| Crystal | Symmetry | Case | Functional | Remark | Defect formation enthalpy ΔHf [eV] |
|---|---|---|---|---|---|
| Ba2SrPd9 intermetallic | C2/m, No. 12 | neutral palladium self-interstitial (Pd_{i}), 36-atom cell, from the pure elements | HSE06 hybrid DFT | doubtful: it includes the strain energy of another functional's geometry | 1.50 |
| ZrFe6Ge6 (zirconium iron germanide) | P6/mmm, No. 191 | neutral missing iron atom (VFe), 39-atom cell, from the pure elements | optPBE-vdW | not the ground state; doubtful: it includes the strain energy of another functional's geometry | 0.21 |
| Ti2WMoS8 (titanium tungsten molybdenum sulfide) | Pmm2, No. 25 | neutral molybdenum-on-titanium antisite defect (MoTi) (site 1 of 2), 24-atom cell, from the pure elements | r2SCAN+D3(BJ) | - | 0.83 |
| SnGeSi4 | I-4m2 | neutral Ge-on-Si antisite (next to 2 Ge and 2 Si), 30-atom cell, from the pure elements | r2SCAN+SOC | - | -0.02 |
| CsNaTlBi intermetallic | R3m, No. 160 | neutral missing sodium atom (VNa), 32-atom cell, from the pure elements | DFT-LDA | doubtful: it includes the strain energy of another functional's geometry | 1.31 |
| Ti2RhPtGa2 intermetallic | P-6m2, No. 187 | neutral gallium-on-titanium antisite defect (GaTi), 36-atom cell, from the pure elements | DFT (PBEsol) | - | 1.31 |
| delafossite PdCoO2 | R-3m | neutral C interstitial, 28-atom cell, from the pure elements | DFT (PBEsol) | - | 3.65 |
| Si2C | P2/m, No. 10 | neutral missing carbon atom (VC) (next to 1 C), 24-atom cell, Si-rich | AM05 | doubtful: it includes the strain energy of another functional's geometry | 2.75 |
| SrAu2ZnSn | I-4m2 | neutral Sn vacancy, 25-atom cell, from the pure elements | PET-MAD-S 1.6 (machine-learned potential) | - | 1.26 |
| SrMgPd2Ga intermetallic | I-4m2, No. 119 | neutral strontium self-interstitial (Sr_{i}), 25-atom cell, from the pure elements | r2SCAN meta-GGA | - | 2.59 |
| Ca2Rh3PtSn4 intermetallic | P-4m2, No. 115 | neutral platinum-on-rhodium antisite defect (PtRh) (4-fold site), 30-atom cell, from the pure elements | MACE-MPA-0 (machine-learned potential) | doubtful: it relaxed to a cell whose proportions differ from the given one's by over 8% | -0.20 |
| Ca2Zn3Ga4Al | P-4m2 | neutral Zn vacancy (8-fold site), 30-atom cell, from the pure elements | r2SCAN+SOC | doubtful: it includes the strain energy of another functional's geometry | 1.43 |